Formula & Space group & System & Theory & Remark & E_f [eV] \\
\hline
LiAgBi2Se4 & P2/m & neutral Ag-on-Bi antisite (site 1 of 2), 32-atom cell, from the pure elements & rMS-RPBEl & doubtful: it includes the strain energy of another functional's geometry & 1.25 \\